Relaxed structures from a DFT study of a Ga vacancy near the interface of SiO2 on GaN(1-100)

They can include metastable forms and reference structures, such as a clean host or a free molecule. Learned potentials proposed many of the starting structures, and made any amorphous part.

A periodic cell (Ga79H4N80O70Si35, charge +2, net moment 1 μB), relaxed in HSE06:
268
Lattice="12.7344 0 0 0 10.3688 0 -0.7418 0.9081 25.2844" pbc="T T T"
N 10.895 4.657 0.409
Ga 10.906 2.687 0.584
N 1.41 4.712 0.648
N 4.602 4.785 0.614
Ga 1.405 8.013 0.599
N 1.472 9.997 0.613
Ga 1.419 2.754 0.675
N 7.735 4.573 0.688
Ga 10.934 7.907 0.652
Ga 7.744 7.986 0.702
N 10.863 9.854 0.656
Ga 4.616 2.83 0.795
Ga 4.569 8.019 0.808
N 4.631 9.969 0.84
Ga 7.739 2.661 0.933
N 7.706 9.952 0.918
Ga 12.467 5.399 1.374
Ga 12.527 0.206 1.474
Ga 9.344 5.329 1.535
Ga 3.018 5.441 1.517
N 12.523 2.155 1.575
Ga 6.197 5.387 1.633
N 9.354 7.277 1.637
N 12.563 7.338 1.607
Ga 3 0.242 1.681
Ga 9.353 0.18 1.72
N 9.415 2.124 1.73
N 2.991 2.192 1.685
N 6.166 7.332 1.701
N 2.923 7.373 1.693
Ga 6.156 0.228 1.846
N 6.126 2.163 1.837
N 12.51 4.753 3.328
Ga 12.505 2.781 3.395
N 9.379 4.75 3.427
N 3.001 4.756 3.411
Ga 12.506 7.997 3.42
N 12.527 9.946 3.383
Ga 3.008 2.793 3.494
Ga 9.371 2.796 3.516
N 6.182 4.764 3.46
Ga 9.343 7.943 3.464
Ga 2.986 7.995 3.505
Ga 6.169 7.954 3.535
N 2.975 9.937 3.504
N 9.36 9.902 3.534
Ga 6.159 2.818 3.606
N 6.154 9.902 3.626
Ga 1.383 5.521 3.94
Ga 1.362 0.156 4.35
Ga 10.958 5.413 4.341
Ga 10.957 0.21 4.38
N 1.364 2.171 4.37
N 10.977 2.17 4.419
Ga 4.587 5.383 4.434
Ga 7.777 5.382 4.388
N 1.364 7.337 4.449
N 7.772 7.331 4.438
N 10.964 7.353 4.405
Ga 4.553 0.18 4.483
Ga 7.774 0.199 4.459
N 4.545 2.128 4.46
N 7.787 2.157 4.454
N 4.536 7.336 4.452
Ga 1.388 2.408 6.22
Ga 10.948 2.813 6.237
Ga 4.606 2.875 6.245
N 4.708 4.73 6.17
N 7.829 4.76 6.232
N 11.03 4.781 6.213
Ga 10.924 8.024 6.228
N 1.385 9.925 6.24
N 10.95 9.965 6.232
Ga 7.773 2.809 6.273
Ga 1.375 7.937 6.304
Ga 4.564 7.858 6.307
Ga 7.759 7.987 6.268
N 4.531 9.844 6.306
N 7.766 9.938 6.287
N 2.987 2.174 7.137
Ga 6.173 5.382 7.128
N -0.205 2.185 7.178
N 6.176 2.151 7.168
N 9.38 2.195 7.192
Ga 9.351 5.419 7.172
N 6.169 7.347 7.207
N 9.377 7.367 7.177
Ga 2.994 10.547 7.2
Ga 12.509 10.542 7.195
Ga 6.152 10.572 7.172
Ga 9.353 10.607 7.176
N 12.512 7.42 7.252
Ga 12.318 5.555 7.362
N 2.852 7.115 7.42
N 2.494 5.738 7.58
N 2.889 5.09 8.788
Ga 2.95 2.937 8.898
Ga -0.23 2.84 9.022
Ga 9.341 2.844 9.036
Ga 6.168 2.85 8.981
N 6.178 4.803 8.985
N 9.365 4.798 9.009
Ga 6.157 8.043 9.031
Ga 9.368 8.032 9.013
N -0.203 10.008 9.031
N 2.948 9.969 9.019
N 6.139 9.989 9.004
N 9.357 9.986 9.004
N -0.235 4.803 9.057
Ga -0.189 8.077 9.146
Ga 2.949 8.044 9.2
N 1.4 2.253 9.847
N 4.524 2.26 9.828
Ga 4.59 5.527 9.823
Ga 7.763 5.425 9.943
N 7.77 7.378 9.88
Ga 4.549 10.64 9.922
Ga 7.736 10.645 9.893
N 7.738 2.23 9.952
N 10.934 2.225 9.961
Ga 10.882 5.438 10.033
Ga 1.317 5.539 9.976
N 4.574 7.449 10.023
N 10.948 7.389 9.986
Ga 1.391 10.633 9.973
Ga 10.928 10.635 9.951
N 1.368 7.456 10.158
N 4.526 4.846 11.61
Ga 1.384 2.904 11.66
Ga 4.543 2.889 11.653
N 1.363 4.863 11.732
Ga 7.773 8.06 11.671
N 4.528 10.01 11.733
N 7.721 10.005 11.685
Ga 7.709 2.861 11.82
Ga 10.937 2.873 11.817
N 7.783 4.803 11.794
N 10.898 4.82 11.849
Ga 10.95 8.034 11.827
N 1.384 9.985 11.785
N 10.945 9.981 11.754
Ga 4.584 8.077 11.895
Ga 1.406 8.07 12.109
N 2.956 2.265 12.521
N -0.156 2.183 12.618
Ga 6.129 5.41 12.622
N 6.248 7.359 12.622
Ga 9.315 10.61 12.622
N 6.08 2.176 12.7
N 9.329 2.174 12.652
Ga 2.991 5.457 12.661
N 9.312 7.447 12.677
Ga -0.208 10.584 12.731
Ga 6.135 10.581 12.681
Ga 2.968 10.662 12.747
Ga -0.219 5.402 12.796
Ga 9.318 5.468 12.853
N -0.25 7.351 12.944
N 3.097 7.408 13.12
H 9.347 2.45 13.635
O 5.947 4.443 14.138
O 2.897 4.479 14.145
Si 2.906 2.897 14.171
O 6.081 9.553 14.183
O 9.145 9.802 14.209
H 2.901 10.305 14.223
Si 0.047 2.785 14.266
Si 5.756 2.872 14.317
O -0.174 4.364 14.273
Si 6.366 7.986 14.277
Si 9.205 8.211 14.289
O -0.215 9.632 14.285
O 9.437 5.043 14.608
Si 12.141 8.104 14.56
O 1.522 2.326 14.781
O 4.282 2.377 14.815
O 5.204 7.091 14.947
Si 3.631 7.503 14.921
O 7.819 7.627 14.911
O 11.658 1.934 15.041
O 10.594 7.79 14.962
O 6.702 2.198 15.396
O 3.693 8.936 15.7
O 0.151 7.398 15.787
O 2.839 6.463 15.853
Si 9.346 4.712 16.183
O 7.884 4.155 16.545
Si 11.349 2.282 16.591
O 10.357 3.52 16.575
Si 7.26 2.711 16.825
O 8.226 1.483 17.143
O 0.01 2.709 17.26
O 9.637 5.873 17.257
Si 3.896 9.173 17.313
O 10.752 1.011 17.375
Si 0.096 7.596 17.413
Si 2.781 6.419 17.49
O 0.406 9.17 17.601
O 2.796 10.303 17.669
O 1.243 6.588 17.949
O 6.257 2.935 18.047
O 3.623 7.714 17.971
O 5.286 9.626 18.024
Si 9.348 1.057 18.182
O 3.421 5.098 18.151
O 11.479 7.303 18.219
Si 1.443 10 18.503
Si 10.122 6.539 18.64
Si 0.425 2.512 18.808
O 9.021 10 18.778
O 0.816 0.979 19.076
O 1.629 3.486 19.097
O 8.932 7.495 19.153
O 9.422 2.198 19.327
Si 3.096 4.021 19.329
O 4.132 2.798 19.377
Si 5.716 2.553 19.511
Si 5.631 9.848 19.62
O 1.84 9.023 19.701
O 11.942 2.934 19.758
Si 8.551 8.893 19.837
O 6.033 1.021 19.854
O 10.441 5.591 19.937
O 6.942 8.986 20.062
Si 10.599 2.371 20.425
O 4.319 9.555 20.546
O 6.377 3.425 20.714
O 3.134 4.667 20.8
Si 2.924 8.767 20.845
O 3.315 7.224 20.907
O 10.916 0.902 20.984
O 8.17 5.317 21.159
O 5.487 5.824 21.233
O 9.43 9.096 21.201
Si 9.766 5.054 21.312
O 10.082 3.474 21.479
Si 6.693 4.778 21.525
Si 3.886 5.876 21.509
O 12.061 8.952 21.784
Si 10.723 9.888 21.785
O 2.07 9.111 22.167
O 10.351 5.73 22.707
Si 0.586 9.244 22.791
O 3.498 5.771 23.094
O 0.314 10.827 23.134
O 6.714 4.658 23.158
O 10.53 10.368 23.318
O 8.221 10.998 23.848
O 5.438 11.019 23.908
O 2.637 11.207 23.866
O 8.282 6.6 23.961
Si 9.883 6.432 24.086
O 5.647 6.8 24.148
Si 6.916 5.828 24.236
O 0.554 8.387 24.164
Si 9.756 0.99 24.281
Si 1.106 1.246 24.258
Si 4.058 6.585 24.348
O 10.109 2.55 24.373
O 0.799 2.806 24.372
O 10.482 7.866 24.406
Si 4.041 1.253 24.503
O 4.082 2.844 24.548
H 7.049 8.698 24.475
Si 6.868 1.13 24.551
O 3.468 8.046 24.552
O 6.958 2.702 24.662
H 0.706 5.939 24.96

A periodic cell (Ga79H4N80O70Si35, charge +2, net moment 1 μB), relaxed in HSE06:
268
Lattice="12.7344 0 0 0 10.3688 0 -0.7418 0.9081 25.2844" pbc="T T T"
N 10.86 4.677 0.438
Ga 10.871 2.705 0.595
Ga 1.372 8.025 0.605
N 1.443 10.014 0.627
Ga 1.375 2.77 0.706
N 7.664 4.595 0.747
N 1.371 4.723 0.705
N 4.53 4.819 0.683
Ga 10.908 7.917 0.656
Ga 7.708 8.002 0.711
N 10.83 9.868 0.661
Ga 4.56 2.863 0.831
Ga 4.526 8.04 0.824
N 4.596 9.993 0.859
N 7.666 9.97 0.935
Ga 7.695 2.68 0.963
Ga 12.496 0.209 1.496
Ga 9.301 5.347 1.544
Ga 12.442 5.404 1.457
N 12.479 2.157 1.582
Ga 2.927 5.466 1.628
N 9.318 7.295 1.639
N 12.531 7.352 1.603
Ga 9.324 0.194 1.724
Ga 2.961 0.263 1.704
N 9.373 2.137 1.738
N 2.952 2.216 1.724
Ga 6.121 5.411 1.694
N 2.893 7.403 1.71
N 6.131 7.352 1.723
Ga 6.12 0.26 1.855
N 6.076 2.201 1.878
N 12.446 4.749 3.347
Ga 12.46 2.785 3.404
N 9.289 4.761 3.433
Ga 12.506 7.974 3.423
N 12.516 9.937 3.396
Ga 2.931 2.827 3.529
Ga 9.336 2.806 3.521
N 2.907 4.786 3.524
Ga 2.919 8.018 3.515
Ga 6.149 8.004 3.534
Ga 9.332 7.957 3.463
N 9.33 9.913 3.538
N 2.951 9.974 3.532
Ga 6.113 2.851 3.643
N 6.06 4.807 3.601
N 6.121 9.953 3.643
Ga 10.893 5.394 4.333
Ga 1.33 0.215 4.385
Ga 10.943 0.195 4.381
N 1.311 2.181 4.394
N 10.924 2.151 4.414
Ga 1.253 5.352 4.371
Ga 7.729 5.425 4.408
N 1.348 7.304 4.439
N 10.94 7.342 4.394
N 7.746 7.367 4.441
Ga 4.519 0.245 4.487
Ga 7.757 0.228 4.458
N 4.5 2.235 4.53
N 7.744 2.186 4.468
Ga 4.443 5.488 4.456
N 4.519 7.4 4.458
Ga 10.903 2.8 6.226
Ga 1.269 2.905 6.182
N 10.904 4.757 6.186
Ga 1.348 7.92 6.234
Ga 10.964 7.979 6.226
N 1.392 9.876 6.235
N 10.957 9.934 6.232
Ga 7.746 2.828 6.279
Ga 4.48 2.866 6.337
N 7.727 4.786 6.255
Ga 4.619 7.986 6.279
Ga 7.794 8.029 6.261
N 4.529 9.934 6.31
N 7.754 9.976 6.291
N 4.343 4.99 6.543
Ga -0.184 5.333 7.046
N 2.865 2.221 7.113
N 12.496 2.166 7.143
N 6.114 2.236 7.173
N 9.332 2.186 7.191
Ga 9.359 5.417 7.162
Ga 6.232 5.481 7.241
N -0.165 7.3 7.2
N 6.197 7.403 7.205
N 9.385 7.367 7.166
Ga -0.201 10.573 7.152
Ga 2.929 10.604 7.159
Ga 6.148 10.622 7.173
Ga 9.37 10.598 7.167
N 3.135 7 7.297
N 3.374 5.599 7.407
N 3.126 4.99 8.668
Ga 2.982 2.854 8.903
N -0.157 4.775 8.915
Ga -0.207 2.816 8.966
Ga 9.364 2.832 9.027
Ga 6.196 2.85 9.014
N 6.241 4.804 9.028
N 9.393 4.784 8.995
Ga -0.153 8.013 9.05
Ga 9.408 8.021 8.998
Ga 6.204 8.064 9.04
N 2.985 9.932 8.967
N -0.175 9.96 8.984
N 6.17 10.004 8.995
N 9.378 9.973 8.995
Ga 3.017 7.993 9.128
N 1.418 2.207 9.822
N 4.557 2.226 9.838
Ga 1.385 5.506 9.818
N 10.962 2.2 9.93
Ga 10.977 5.413 9.925
Ga 4.687 5.5 9.906
N 7.808 7.371 9.876
N 10.997 7.364 9.943
Ga 1.41 10.576 9.927
Ga 4.569 10.609 9.911
Ga 7.774 10.639 9.893
Ga 10.971 10.607 9.914
N 7.762 2.223 9.961
Ga 7.843 5.42 9.976
N 4.619 7.421 10.012
N 1.435 7.413 10.062
Ga 1.41 2.876 11.618
N 1.436 4.843 11.605
Ga 4.574 2.85 11.669
N 4.586 4.808 11.652
Ga 7.815 8.048 11.668
N 1.422 9.944 11.743
N 4.561 9.986 11.724
N 7.754 9.991 11.681
N 10.982 9.955 11.72
Ga 7.745 2.843 11.836
Ga 10.974 2.852 11.773
N 7.829 4.784 11.813
N 10.953 4.801 11.769
Ga 10.997 8.007 11.779
Ga 4.618 8.057 11.895
Ga 1.451 8.032 12.047
N 2.971 2.235 12.503
N -0.126 2.152 12.586
N 9.375 2.154 12.638
Ga 3.016 5.434 12.629
N 6.288 7.341 12.615
N 9.363 7.426 12.649
Ga 9.364 10.589 12.603
N 6.112 2.155 12.718
Ga -0.159 5.378 12.696
Ga 6.187 5.391 12.664
Ga -0.17 10.553 12.69
Ga 2.988 10.631 12.726
Ga 6.17 10.563 12.677
Ga 9.395 5.448 12.826
N -0.196 7.322 12.892
N 3.133 7.378 13.098
H 9.415 2.426 13.621
Si 2.903 2.875 14.15
O 2.87 4.458 14.107
Si 0.064 2.77 14.226
O -0.123 4.353 14.185
O 5.977 4.417 14.167
O 6.115 9.537 14.179
O -0.175 9.603 14.245
O 9.196 9.776 14.188
H 2.912 10.272 14.2
Si 5.765 2.847 14.337
Si 6.407 7.972 14.271
Si 9.257 8.185 14.263
Si 12.194 8.072 14.52
O 9.497 5.035 14.587
O 1.526 2.298 14.763
O 4.276 2.369 14.802
O 5.242 7.077 14.936
Si 3.665 7.478 14.914
O 7.866 7.607 14.886
O 10.648 7.756 14.925
O 11.664 1.954 15.023
O 6.661 2.158 15.444
O 3.714 8.914 15.687
O 2.885 6.43 15.845
O 0.199 7.381 15.759
Si 9.373 4.708 16.164
O 7.909 4.127 16.479
Si 11.379 2.29 16.583
O 10.403 3.543 16.585
Si 7.278 2.704 16.836
O 8.253 1.479 17.131
O 0.044 2.695 17.256
O 9.606 5.87 17.252
Si 3.901 9.163 17.304
O 10.774 1.019 17.361
Si 0.11 7.57 17.387
Si 2.803 6.403 17.484
O 0.399 9.145 17.595
O 2.785 10.281 17.647
O 1.261 6.57 17.927
O 3.641 7.701 17.963
O 5.282 9.635 18.018
O 6.327 2.967 18.093
Si 9.374 1.069 18.176
O 3.436 5.09 18.163
O 11.491 7.255 18.18
Si 1.439 9.975 18.495
Si 10.117 6.535 18.629
Si 0.443 2.492 18.809
O 9.041 10.021 18.787
O 0.812 0.953 19.073
O 1.661 3.449 19.102
O 8.945 7.518 19.131
O 9.444 2.225 19.305
Si 3.11 4.022 19.348
O 4.169 2.82 19.396
Si 5.749 2.564 19.539
Si 5.631 9.852 19.615
O 1.85 8.994 19.685
O 11.963 2.933 19.757
Si 8.556 8.906 19.83
O 6.045 1.022 19.854
O 10.418 5.606 19.945
O 6.945 8.988 20.043
Si 10.607 2.391 20.42
O 4.317 9.559 20.538
O 6.388 3.415 20.768
O 3.11 4.681 20.815
Si 2.919 8.78 20.855
O 10.898 0.918 20.982
O 3.308 7.239 20.969
O 8.148 5.329 21.181
O 9.42 9.104 21.203
Si 9.747 5.071 21.324
O 5.461 5.811 21.273
O 10.085 3.493 21.473
Si 6.679 4.782 21.567
Si 3.861 5.876 21.554
O 12.047 8.98 21.789
Si 10.704 9.909 21.791
O 2.051 9.169 22.155
O 10.306 5.742 22.73
Si 0.571 9.28 22.795
O 3.46 5.764 23.139
O 0.284 10.859 23.148
O 6.698 4.675 23.199
O 10.493 10.396 23.317
O 2.606 0.871 23.88
O 5.398 11.048 23.922
O 8.182 11.022 23.863
O 8.238 6.608 24.022
Si 9.847 6.444 24.114
O 5.59 6.801 24.193
O 0.543 8.416 24.163
Si 9.721 1.01 24.29
Si 1.074 1.272 24.278
Si 6.865 5.843 24.285
O 10.063 2.572 24.381
O 0.775 2.833 24.398
Si 3.999 6.597 24.396
O 10.437 7.888 24.401
Si 4.006 1.284 24.525
H 6.986 8.722 24.482
Si 6.829 1.15 24.568
O 4.049 2.875 24.587
O 3.429 8.069 24.566
O 6.904 2.722 24.694
H 0.681 5.964 25.023

A periodic cell (Ga79H4N80O70Si35, charge +1), relaxed in HSE06:
268
Lattice="12.7344 0 0 0 10.3688 0 -0.7418 0.9081 25.2844" pbc="T T T"
N 10.89 4.696 0.411
Ga 10.903 2.724 0.586
N 4.575 4.833 0.625
Ga 10.931 7.934 0.642
Ga 1.392 8.045 0.595
N 10.852 9.886 0.644
N 1.463 10.033 0.6
Ga 1.403 2.79 0.675
N 7.717 4.606 0.694
N 1.394 4.744 0.656
Ga 7.741 8.017 0.688
Ga 4.595 2.876 0.794
Ga 4.552 8.056 0.794
N 4.622 10.009 0.826
Ga 7.733 2.694 0.933
N 7.699 9.984 0.903
Ga 12.474 5.424 1.438
Ga 12.518 0.236 1.483
Ga 9.339 5.36 1.533
N 12.511 2.185 1.568
Ga 6.176 5.424 1.629
Ga 2.968 5.48 1.563
N 9.344 7.309 1.624
N 12.55 7.374 1.583
Ga 9.348 0.21 1.714
Ga 2.986 0.281 1.677
N 2.982 2.232 1.678
N 9.404 2.154 1.723
N 2.92 7.419 1.67
N 6.16 7.367 1.681
Ga 6.149 0.266 1.826
N 6.113 2.205 1.83
N 12.492 4.784 3.323
Ga 12.507 2.818 3.401
N 2.967 4.811 3.419
N 9.347 4.774 3.414
Ga 12.521 8.009 3.407
N 12.524 9.97 3.37
Ga 2.966 2.848 3.491
Ga 9.371 2.821 3.513
N 6.157 4.803 3.482
Ga 2.941 8.034 3.487
Ga 6.17 8.002 3.507
Ga 9.352 7.97 3.456
N 9.352 9.929 3.522
N 2.967 9.983 3.493
Ga 6.151 2.85 3.599
N 6.152 9.948 3.605
Ga 1.343 5.448 4.263
Ga 10.943 5.418 4.335
Ga 4.539 5.467 4.34
Ga 1.349 0.243 4.351
Ga 4.542 0.243 4.441
Ga 7.773 0.229 4.447
Ga 10.961 0.224 4.374
N 1.357 2.195 4.367
N 7.774 2.19 4.448
N 10.963 2.182 4.41
Ga 7.772 5.422 4.381
N 1.356 7.383 4.404
N 4.54 7.396 4.418
N 7.765 7.367 4.421
N 10.958 7.368 4.388
N 4.535 2.196 4.451
N 1.135 4.707 6.056
N 4.773 4.72 6.119
Ga 1.356 2.779 6.21
Ga 10.94 2.826 6.234
N 7.778 4.786 6.23
N 10.935 4.786 6.196
Ga 1.328 8.024 6.222
Ga 4.596 8.028 6.241
Ga 10.946 8.012 6.226
N 1.363 9.983 6.208
N 10.95 9.963 6.221
Ga 4.556 2.791 6.273
Ga 7.772 2.828 6.269
Ga 7.774 8.016 6.252
N 4.554 9.981 6.27
N 7.765 9.963 6.274
N 2.947 2.207 7.149
N 6.169 2.192 7.171
N 9.359 2.195 7.185
N 12.514 2.183 7.163
Ga 9.363 5.424 7.161
Ga 6.221 5.453 7.184
Ga 12.479 5.452 7.183
N -0.203 7.387 7.211
N 6.16 7.387 7.176
N 9.369 7.374 7.163
N 2.957 7.639 7.223
Ga 2.948 10.594 7.164
Ga 6.165 10.606 7.167
Ga 9.366 10.607 7.16
Ga 12.517 10.6 7.164
Ga -0.227 2.832 8.988
Ga 2.96 2.792 8.979
Ga 6.173 2.839 8.999
Ga 9.346 2.834 9.026
N -0.225 4.796 8.999
N 6.185 4.798 8.998
N 9.358 4.787 9.001
Ga 6.156 8.032 9.017
Ga 9.374 8.021 8.995
N -0.207 9.97 8.996
N 2.957 9.988 9.005
N 6.151 9.973 8.988
N 9.356 9.975 8.992
Ga -0.187 8.03 9.069
Ga 2.957 8.045 9.137
N 2.96 4.732 9.202
N 1.363 2.175 9.869
N 4.574 2.184 9.87
N 10.935 2.205 9.947
Ga 1.321 5.483 9.941
Ga 4.614 5.472 9.899
N 7.769 7.362 9.868
Ga 4.565 10.595 9.923
Ga 7.745 10.629 9.883
Ga 10.944 10.613 9.921
N 7.744 2.217 9.956
Ga 7.785 5.41 9.955
Ga 10.921 5.416 9.971
N 4.564 7.405 9.995
N 10.955 7.37 9.96
Ga 1.368 10.582 9.955
N 1.391 7.412 10.097
Ga 4.557 2.846 11.676
Ga 1.374 2.871 11.651
N 1.356 4.836 11.734
N 4.566 4.806 11.687
Ga 7.778 8.039 11.658
N 4.535 9.961 11.735
N 7.724 9.982 11.677
N 10.95 9.956 11.731
Ga 7.717 2.835 11.825
Ga 10.942 2.85 11.79
N 7.791 4.778 11.806
N 10.906 4.798 11.814
Ga 10.959 8.008 11.789
N 1.385 9.934 11.771
Ga 4.582 8.031 11.876
Ga 1.41 8.02 12.055
N 2.951 2.23 12.519
N -0.163 2.149 12.618
N 9.339 2.148 12.646
N 6.256 7.333 12.617
Ga 9.327 10.584 12.602
N 6.093 2.142 12.725
Ga 2.985 5.414 12.668
Ga 6.157 5.38 12.671
N 9.322 7.424 12.657
Ga 6.14 10.549 12.676
Ga -0.204 10.55 12.707
Ga 2.963 10.62 12.728
Ga -0.222 5.371 12.775
Ga 9.343 5.444 12.83
N -0.244 7.324 12.92
N 3.102 7.37 13.111
H 9.368 2.418 13.629
Si 2.895 2.858 14.168
O 2.885 4.441 14.158
O 5.979 4.403 14.184
O 6.095 9.533 14.188
O 9.157 9.775 14.192
H 2.891 10.277 14.207
Si 0.038 2.757 14.256
Si 5.756 2.833 14.337
O -0.182 4.336 14.262
Si 6.376 7.965 14.267
Si 9.217 8.183 14.266
O -0.222 9.612 14.271
Si 12.149 8.079 14.531
O 9.46 5.039 14.598
O 1.51 2.292 14.779
O 4.272 2.344 14.815
O 5.213 7.071 14.941
Si 3.638 7.48 14.903
O 7.831 7.601 14.896
O 10.604 7.76 14.944
O 11.65 1.923 15.054
O 6.67 2.15 15.438
O 3.699 8.914 15.687
O 2.85 6.445 15.846
O 0.161 7.383 15.767
Si 9.354 4.711 16.17
O 7.893 4.135 16.508
Si 11.361 2.292 16.6
O 10.377 3.537 16.591
Si 7.267 2.702 16.832
O 8.244 1.482 17.147
O 0.027 2.717 17.263
O 9.608 5.873 17.257
Si 3.898 9.161 17.298
O 10.77 1.028 17.402
Si 0.096 7.583 17.389
Si 2.785 6.41 17.48
O 0.4 9.158 17.588
O 2.792 10.288 17.649
O 1.245 6.582 17.935
O 3.629 7.703 17.963
O 5.284 9.625 18.014
O 6.293 2.956 18.073
Si 9.36 1.074 18.197
O 3.419 5.091 18.152
O 11.479 7.283 18.193
Si 1.44 9.986 18.487
Si 10.115 6.54 18.632
Si 0.433 2.503 18.81
O 9.03 10.021 18.799
O 0.815 0.966 19.064
O 1.645 3.464 19.113
O 8.939 7.514 19.146
O 9.42 2.229 19.328
Si 3.103 4.024 19.339
O 4.151 2.811 19.387
Si 5.734 2.561 19.525
Si 5.631 9.851 19.609
O 1.843 9.008 19.681
O 6.041 1.022 19.845
O 11.952 2.934 19.759
Si 8.554 8.904 19.843
O 10.434 5.602 19.936
O 6.942 8.988 20.052
Si 10.601 2.39 20.426
O 4.315 9.566 20.531
O 6.385 3.421 20.74
O 3.128 4.683 20.804
Si 2.921 8.779 20.839
O 3.317 7.238 20.918
O 10.9 0.912 20.966
O 8.166 5.324 21.159
O 5.481 5.824 21.226
O 9.424 9.103 21.212
Si 9.765 5.074 21.32
O 10.093 3.494 21.482
Si 6.691 4.788 21.537
Si 3.883 5.888 21.52
O 12.057 8.982 21.778
Si 10.714 9.909 21.79
O 2.063 9.151 22.147
O 10.344 5.755 22.709
Si 0.583 9.284 22.785
O 3.491 5.789 23.102
O 0.313 10.868 23.118
O 6.702 4.681 23.164
O 10.525 10.412 23.311
O 2.629 0.887 23.85
O 8.212 11.038 23.829
O 5.429 11.066 23.892
O 8.271 6.612 23.954
Si 9.876 6.46 24.094
O 5.632 6.821 24.143
Si 6.902 5.855 24.244
O 0.553 8.426 24.151
Si 9.746 1.029 24.28
Si 1.096 1.285 24.255
O 10.091 2.59 24.367
O 0.789 2.846 24.364
Si 4.041 6.618 24.358
O 10.45 7.91 24.377
Si 6.861 1.166 24.541
Si 4.032 1.298 24.496
O 4.079 2.889 24.544
O 3.472 8.09 24.524
H 7.042 8.73 24.459
O 6.95 2.737 24.66
H 0.685 5.983 24.973
